crystal & space group & system & method & energy difference ΔE with respect to the P1 ordered configuration [meV per atom] \\
\hline
InGaSb2 & Cm & Cm order & PBEsol & 6.269 \\